Q: What does ωB97M-V/SMD//B3LYP-D4 give for the aqueous SiF3-OSi(OH)3 + H2O2 reaction (Si–O cleaved, etchant O–O bond preserved, SiO2 cluster model) (extra explicit waters: 3, etchant: 1 M, mechanism: associative) (remark: this method missed its lab check)?
A: The electronic energy ΔE of the prereaction complex referenced to the free reactants is -50.4 kJ/mol, the electronic energy ΔE of transition state 1 (hydrogen transfer and Si–O bond formation) referenced to the free reactants is -39.1 kJ/mol, the relative electronic energy of the first intermediate (adduct, separated reactants = 0) is -48.5 kJ/mol, the ΔE‡_elec (separated reactants → TS2, Si–O bond formation) is -17.2 kJ/mol, the relative electronic energy of the second intermediate (adduct, separated reactants set to zero) is -34.4 kJ/mol and the TS3 electronic energy (H transfer, vs. free reactants) is -19.1 kJ/mol.

Task: estimate the ωB97M-V/SMD//B3LYP-D4 result for the aqueous cleavage of the Si-H bond of Si(SiH3)2F-H (a cluster model of silicon) by acid hydrolysis with H3O⁺ (3 further explicit waters, etchant at 1 mol/L, associative path) (remark: this method missed its lab check; probably too high, as the hydronium must stay beside the bond).
Answer: electronic energy ΔE of the prereaction complex referenced to the free reactants -25.9 kJ/mol, electronic energy ΔE of the addition intermediate referenced to the free reactants -2.6 kJ/mol, electronic energy of the second transition state relative to the separated reactants (Si-H breaks and 2 H transfers) 59.6 kJ/mol and electronic energy of the exit-channel complex relative to the separated-reactant asymptote -67.7 kJ/mol

Task: estimate the ωB97M-V/SMD//B3LYP-D4 result for the aqueous Si(OH)2F-OSiH3 + H3PO4 + H3O⁺ reaction (Si–O cleavage, SiO2 cluster model) (associative mechanism, 3 additional explicit waters, preformed etchant complex at 1 mol/L) (remark: this method missed its lab check).
Answer: electronic energy ΔE of the prereaction complex referenced to the free reactants -45.0 kJ/mol, ΔE‡_el (separated reactants → TS1, Si-O bond formation) -36.2 kJ/mol, electronic energy of the second transition state (2 hydrogen transfers) with respect to the isolated reactants -8.6 kJ/mol, relative electronic energy of the second intermediate (adduct, separated reactants set to zero) -12.9 kJ/mol and electronic energy of the third transition state (Si–O bond breaking) with respect to the separated reactants -15.0 kJ/mol

Task: estimate the ωB97M-V/SMD//B3LYP-D4 result for the aqueous cleavage of the In-O bond of In(OH)2(H2O)-OSn(OH)3 (a cluster model of an oxide of In, Ga, Zn or Sn, such as IGZO or ITO) by water (hydrolysis in pure water, 3 additional explicit water molecules) (remark: this method missed its lab check; includes the metal's uptake of water; the metal may hold too few waters; forms with a further bridge, which can be much lower, were left out).
Answer: electronic energy ΔE of the prereaction complex referenced to the free reactants -154.5 kJ/mol, classical barrier height for In–O bond rupture relative to separated reactants -109.8 kJ/mol and electronic energy of the exit-channel complex relative to the separated-reactant asymptote -119.2 kJ/mol

Task: estimate the ωB97M-V/SMD//B3LYP-D4 result for aqueous Hf-O scission with H3PO4 as the etching species (HfF3-OHf(OH)3 cluster for HfO2) (3 extra explicit H2O, [etchant] = 1 M, incoming ligand coordinates to the metal first) (remark: this method missed its lab check; includes the metal's uptake of water; the metal may hold too few waters; forms with a further bridge, which can be much lower, were left out).
Answer: electronic energy ΔE of the prereaction complex referenced to the free reactants -194.5 kJ/mol, ΔE‡_el (separated reactants → TS1, Hf-O bond formation) -197.9 kJ/mol, electronic energy of intermediate I1 (bond retained, non-aqua ligand newly attached to the metal) measured from the separated-reactant limit -245.2 kJ/mol, relative electronic energy of TS2 (H transfer, separated reactants as zero) -226.3 kJ/mol, E_el(INT2) − E_el(separated reactants) with the bond intact and a new non-H2O ligand on the metal -262.7 kJ/mol and electronic energy of the third transition state (Hf–O bond breaking) with respect to the separated reactants -202.9 kJ/mol

Task: estimate the ωB97M-V/SMD//B3LYP-D4 result for the aqueous cleavage of the Ti-N bond of Ti(OH)3-NHTi(OH)3 (a cluster model of the oxidised surface of a nitride of Ti) by two HF (3 further explicit waters, etchant at 1 mol/L, its parts already together, a path on which the metal first binds the new group) (remark: this method missed its lab check; includes the metal's uptake of water; the metal may hold too few waters; forms with a further bridge, which can be much lower, were left out).
Answer: electronic energy ΔE of the prereaction complex referenced to the free reactants -136.9 kJ/mol

Task: estimate the ωB97M-V/SMD//B3LYP-D4 result for the aqueous cleavage of the Zr-O bond of Zr(OH)3-OZr(OH)3 (a cluster model of ZrO2) by F⁻ (4 further explicit waters, etchant at 1 mol/L, a path on which the metal first binds the new group) (remark: this method missed its lab check; includes the metal's uptake of water; the metal may hold too few waters; forms with a further bridge, which can be much lower, were left out).
Answer: electronic energy ΔE of the prereaction complex referenced to the free reactants -157.9 kJ/mol, ΔE‡_el (separated reactants → TS1, Zr-F bond formation) -135.9 kJ/mol, electronic energy of the uncleaved intermediate with a new non-water group attached to the metal, relative to the sum of the isolated reactant energies -193.4 kJ/mol, relative electronic energy of TS2 (Zr-O scission, separated reactants as zero) -145.6 kJ/mol and electronic energy of the exit-channel complex relative to the separated-reactant asymptote -167.9 kJ/mol

Task: estimate the ωB97M-V/SMD//B3LYP-D4 result for the aqueous cleavage of the Si-H bond of SiH(SiH3)(OH)-H (a cluster model of silicon) by HF2⁻ (3 further explicit waters, etchant at 1 mol/L, associative path) (remark: this method missed its lab check).
Answer: electronic energy ΔE of the prereaction complex referenced to the free reactants -36.3 kJ/mol, ΔE‡_el (separated reactants → TS1, Si-F bond formation) -8.8 kJ/mol, electronic energy ΔE of the addition intermediate referenced to the free reactants -26.7 kJ/mol, ΔE_el(TS2, Si–H cleavage + H transfer) vs. separated reactants 0.2 kJ/mol and electronic energy of the exit-channel complex relative to the separated-reactant asymptote -130.2 kJ/mol

Q: What does ωB97M-V/SMD//B3LYP-D4 give for Si-Ge bond oxidation by H2O2 + NH3 in water (SiGe, cluster model Si(GeH3)3-GeH3) (multi-step oxidation pathway, 3 extra explicit waters, 1 mol L⁻¹ pre-associated etchant) (remark: this method missed its lab check)?
A: The electronic energy ΔE of the prereaction complex referenced to the free reactants is -33.7 kJ/mol, the ΔE‡_el (separated reactants → TS1, Si-O bond formation) is 0.7 kJ/mol, the electronic energy ΔE of the addition intermediate referenced to the free reactants is -8.2 kJ/mol, the relative electronic energy of TS2 (Ge-O forming, Si-Ge breaking, O-O breaking) vs. separated reactants is 40.1 kJ/mol and the electronic energy of the exit-channel complex relative to the separated-reactant asymptote is -436.3 kJ/mol.

Task: estimate the ωB97M-V/SMD//B3LYP-D4 result for aqueous Ti-O scission with H3PO4 as the etching species (Ti(OH)3-OTi(OH)3 cluster for TiO2) (1 supplementary explicit water, [etchant] 1 mol/L, the new group coordinating to the metal as the first step) (remark: this method missed its lab check; includes the metal's uptake of water; the metal may hold too few waters; forms with a further bridge, which can be much lower, were left out).
Answer: electronic energy ΔE of the prereaction complex referenced to the free reactants -84.3 kJ/mol, ΔE‡_el (separated reactants → TS1, Ti-O bond formation) -80.1 kJ/mol, electronic energy of intermediate I1 (bond retained, non-aqua ligand newly attached to the metal) measured from the separated-reactant limit -126.7 kJ/mol, relative electronic energy of TS2 (H transfer, separated reactants as zero) -62.5 kJ/mol, E_el(INT2) − E_el(separated reactants) with the bond intact and a new non-H2O ligand on the metal -110.2 kJ/mol and ΔE‡_elec (separated reactants → TS3, Ti–O bond formation) -74.3 kJ/mol

Q: What does ωB97M-V/SMD//B3LYP-D4 give for the aqueous cleavage of the Si-O bond of Si(OSiH3)(OH)2-OH (a cluster model of SiO2) by HF with H3PO4 (3 further explicit waters, etchant at 1 mol/L, its parts already together, associative path) (remark: this method missed its lab check)?
A: The electronic energy ΔE of the prereaction complex referenced to the free reactants is -43.1 kJ/mol, the electronic energy ΔE of transition state 1 (hydrogen transfer and Si–F bond formation) referenced to the free reactants is -21.0 kJ/mol, the relative electronic energy of the first intermediate (adduct, separated reactants = 0) is -44.3 kJ/mol, the relative electronic energy of TS2 (H transfer, separated reactants as zero) is -33.0 kJ/mol, the relative electronic energy of the second intermediate (adduct, separated reactants set to zero) is -48.5 kJ/mol and the electronic energy of the third transition state (Si–O bond breaking) with respect to the separated reactants is -36.1 kJ/mol.

Q: What does ωB97M-V/SMD//B3LYP-D4 give for the aqueous cleavage of the Si-O bond of Si(OH)3-OSO2OH (a cluster model of SiO2 in sulfuric acid) by HO2⁻ (keeping its O-O bond) (extra explicit waters: 3, etchant: 1 M, mechanism: associative) (remark: this method missed its lab check)?
A: The electronic energy ΔE of the prereaction complex referenced to the free reactants is -200.5 kJ/mol, the ΔE‡_el (separated reactants → TS1, Si-O bond formation) is -165.2 kJ/mol, the relative electronic energy of the first intermediate (adduct, separated reactants = 0) is -171.7 kJ/mol, the electronic energy of the second transition state (2 hydrogen transfers) with respect to the isolated reactants is -162.2 kJ/mol, the relative electronic energy of the second intermediate (adduct, separated reactants set to zero) is -171.9 kJ/mol and the electronic energy of the third transition state (Si–O bond breaking) with respect to the separated reactants is -157.1 kJ/mol.

Q: What does ωB97M-V/SMD//B3LYP-D4 give for aqueous Si-O scission with HF as the etching species (Si(OH)2F-OSiH3 cluster for SiO2) (extra explicit waters: 6, etchant: 1 M, mechanism: associative) (remark: this method missed its lab check)?
A: The electronic energy ΔE of the prereaction complex referenced to the free reactants is -55.1 kJ/mol, the ΔE‡_el (separated reactants → TS1, Si-F bond formation) is -41.1 kJ/mol, the relative electronic energy of the first intermediate (adduct, separated reactants = 0) is -68.4 kJ/mol, the relative electronic energy of TS2 (H transfer, separated reactants as zero) is -39.5 kJ/mol, the relative electronic energy of the second intermediate (adduct, separated reactants set to zero) is -39.9 kJ/mol and the electronic energy of the third transition state (Si–O bond breaking) with respect to the separated reactants is -38.9 kJ/mol.

Q: What does ωB97M-V/SMD//B3LYP-D4 give for the aqueous-phase reaction of two molecules of HF with the low-k SiCOH model cluster Si(CH3)2(OH)–OSi(OH)3 that breaks the Si–O bond (associative mechanism, 3 additional explicit waters, preformed etchant complex at 1 mol/L) (remark: this method missed its lab check)?
A: The electronic energy ΔE of the prereaction complex referenced to the free reactants is -60.3 kJ/mol, the ΔE‡_el (separated reactants → TS1, Si-F bond formation) is 0.7 kJ/mol, the electronic energy ΔE of the addition intermediate referenced to the free reactants is -30.1 kJ/mol, the electronic energy of TS2 (Si–O bond cleavage and 2 H transfers) relative to separated reactants is -3.0 kJ/mol and the electronic energy of the exit-channel complex relative to the separated-reactant asymptote is -55.8 kJ/mol.

Q: What does ωB97M-V/SMD//B3LYP-D4 give for Si–Si bond oxidation by H2O2 in the presence of HCl in water (SiH2F-SiH3 cluster model of Si) (one-step oxidation by 1 molar preassociated etchant with 3 added explicit waters) (remark: this method missed its lab check)?
A: The electronic energy ΔE of the prereaction complex referenced to the free reactants is -30.5 kJ/mol, the electronic energy of the transition state relative to the separated reactants (3 Si-O bonds form, Si-Si breaks, O-O breaks and 2 H transfers) is 40.1 kJ/mol and the electronic energy of the exit-channel complex relative to the separated-reactant asymptote is -578.6 kJ/mol.

Task: estimate the ωB97M-V/SMD//B3LYP-D4 result for aqueous-phase scission of the silicon–nitrogen bond in SiF3-NHCH3 (a molecular model for SiCN) by the F⁻ ion (extra explicit waters: 3, etchant: 1 M, mechanism: associative) (remark: this method missed its lab check).
Answer: electronic energy ΔE of the prereaction complex referenced to the free reactants -31.0 kJ/mol, relative electronic energy of the first intermediate (adduct, separated reactants = 0) -98.5 kJ/mol, ΔE‡_elec (separated reactants → TS2, Si–O bond formation) -68.0 kJ/mol, relative electronic energy of the second intermediate (adduct, separated reactants set to zero) -71.7 kJ/mol, ΔE_el for separated reactants → TS3 (3 H transferred) -67.2 kJ/mol and IM3 adduct electronic energy (vs. free reactants) -170.7 kJ/mol

Q: What does ωB97M-V/SMD//B3LYP-D4 give for the Si–O bond cleavage of Si(OH)3–OSi(CH3)3 by the F⁻ anion in aqueous solution (cluster model of a silylated oxide or low-k dielectric film) (extra explicit waters: 3, etchant: 1 M, mechanism: associative) (remark: this method missed its lab check)?
A: The electronic energy ΔE of the prereaction complex referenced to the free reactants is -61.6 kJ/mol, the ΔE‡_el (separated reactants → TS1, Si-F bond formation) is -30.6 kJ/mol, the electronic energy ΔE of the addition intermediate referenced to the free reactants is -51.0 kJ/mol, the relative electronic energy of TS2 (Si-O scission, separated reactants as zero) is -6.7 kJ/mol and the electronic energy of the exit-channel complex relative to the separated-reactant asymptote is -38.1 kJ/mol.

Task: estimate the ωB97M-V/SMD//B3LYP-D4 result for Ti(OH)2F–OTi(OH)3 + H2O (aqueous Ti–O cleavage, TiO2 cluster model) (hydrolysis in pure water, 3 additional explicit water molecules) (remark: this method missed its lab check; includes the metal's uptake of water; the metal may hold too few waters; forms with a further bridge, which can be much lower, were left out).
Answer: electronic energy ΔE of the prereaction complex referenced to the free reactants -84.7 kJ/mol, classical barrier height for Ti–O bond rupture relative to separated reactants -44.2 kJ/mol and electronic energy of the exit-channel complex relative to the separated-reactant asymptote -43.0 kJ/mol

Task: estimate the ωB97M-V/SMD//B3LYP-D4 result for the aqueous cleavage of the Ge-H bond of GeH3-H by OH⁻ with N(CH3)4⁺ (3 further explicit waters, etchant at 1 mol/L, its parts already together, associative path) (remark: this method missed its lab check).
Answer: electronic energy ΔE of the prereaction complex referenced to the free reactants -17.9 kJ/mol, relative electronic energy of the first intermediate (adduct, separated reactants = 0) 55.5 kJ/mol, ΔE_elec of INT2 (bond broken, new group on the center) vs. separated reactants 55.9 kJ/mol and electronic energy of the exit-channel complex relative to the separated-reactant asymptote -7.8 kJ/mol

Task: estimate the ωB97M-V/SMD//B3LYP-D4 result for H2O2-mediated oxidation of the SiGe model compound Si(GeH3)(SiH3)2–H at the Si–H bond in water (stepwise oxidative pathway, 1 M etchant, 3 added explicit waters) (remark: this method missed its lab check).
Answer: electronic energy ΔE of the prereaction complex referenced to the free reactants -22.2 kJ/mol, ΔE_elec of TS1 (Si–O formation, 2 H transfers) vs. separated reactants 56.4 kJ/mol, electronic energy ΔE of the addition intermediate referenced to the free reactants 54.3 kJ/mol, relative electronic energy of TS2 (H-O forming, Si-H breaking, O-O breaking) vs. separated reactants 103.5 kJ/mol and electronic energy of the exit-channel complex relative to the separated-reactant asymptote -436.8 kJ/mol

Task: estimate the ωB97M-V/SMD//B3LYP-D4 result for the aqueous cleavage of the Si-O bond of Si(OH)F2-OH by HO2⁻ (keeping its O-O bond) (extra explicit waters: 3, etchant: 1 M, mechanism: associative) (remark: this method missed its lab check).
Answer: electronic energy ΔE of the prereaction complex referenced to the free reactants -97.7 kJ/mol, ΔE‡_el (separated reactants → TS1, Si-O bond formation) -55.0 kJ/mol, electronic energy ΔE of the addition intermediate referenced to the free reactants -107.8 kJ/mol, electronic energy of TS2 (Si-O bond cleavage and H transfer) relative to the separated reactants -25.8 kJ/mol and electronic energy of the exit-channel complex relative to the separated-reactant asymptote -74.3 kJ/mol

Task: estimate the ωB97M-V/SMD//B3LYP-D4 result for the aqueous cleavage of the Ti-O bond of Ti(OH)3-OTi(OH)3 (a cluster model of TiO2) by HCl (3 further explicit waters, etchant at 1 mol/L, its parts already together, a path on which the metal first binds the new group) (remark: this method missed its lab check; includes the metal's uptake of water; the metal may hold too few waters; forms with a further bridge, which can be much lower, were left out).
Answer: electronic energy ΔE of the prereaction complex referenced to the free reactants -109.7 kJ/mol, ΔE‡_el (separated reactants → TS1, Ti-Cl bond formation) -98.3 kJ/mol, electronic energy of the uncleaved intermediate with a new non-water group attached to the metal, relative to the sum of the isolated reactant energies -107.5 kJ/mol, relative electronic energy of TS2 (Ti-O scission, separated reactants as zero) -74.4 kJ/mol and electronic energy of the exit-channel complex relative to the separated-reactant asymptote -79.1 kJ/mol

Task: estimate the ωB97M-V/SMD//B3LYP-D4 result for Si-H bond oxidation of an edge Si(OH)-H on an H-terminated ten-silicon cage cluster representing Si(100), by aqueous H2O2 with HF (multi-step oxidation pathway, 3 extra explicit waters, 1 mol L⁻¹ pre-associated etchant) (remark: this method missed its lab check).
Answer: electronic energy ΔE of the prereaction complex referenced to the free reactants -36.9 kJ/mol, ΔE_elec of TS1 (Si–O formation, 2 H transfers) vs. separated reactants 15.9 kJ/mol, electronic energy ΔE of the addition intermediate referenced to the free reactants 15.2 kJ/mol, electronic energy of the second transition state relative to the separated reactants (H-O forms, Si-H breaks, O-O breaks and 2 H transfers) 58.7 kJ/mol and electronic energy of the exit-channel complex relative to the separated-reactant asymptote -477.5 kJ/mol

Task: estimate the ωB97M-V/SMD//B3LYP-D4 result for the aqueous cleavage of the Si-Cl bond of Si(SiH3)3-Cl (a cluster model of silicon after a halogen's etch) by OH⁻ (4 further explicit waters, etchant at 1 mol/L, associative path) (remark: this method missed its lab check).
Answer: electronic energy ΔE of the prereaction complex referenced to the free reactants -35.2 kJ/mol, electronic energy ΔE of the addition intermediate referenced to the free reactants -47.2 kJ/mol, electronic energy of TS2 (Si–Cl bond cleavage and 2 H transfers) relative to separated reactants -45.9 kJ/mol and electronic energy of the exit-channel complex relative to the separated-reactant asymptote -143.6 kJ/mol